Simulation summary

According to ωB97M-V without VV10//ωB97X-D3(BJ), gaseous CrO2I2 (name: diiododioxochromium) (remark: not checked against measurements) has an α_iso (static, electronic) of 16.9 Å^3.